First-principles data

1. amorphous InGaZnO4 of low density (5.53 g/cm³), Ga atom (bonded to 4 O; 3.50 Å from the defect) at an O vacancy holding two H (charge 0; as two H on metals; the missing O was bonded to 1 In and 2 Ga; nearest metals Ga at 1.6 Å, In at 2.2 Å, Ga at 2.5 Å, Zn at 2.9 Å and Ga at 3.6 Å): DFT (r2SCAN) (remark: such values missed their lab check; a learned potential made the glass) gallium-71 quadrupolar coupling C_Q 12.4 MHz, asymmetry η_Q of the quadrupole coupling tensor 0.70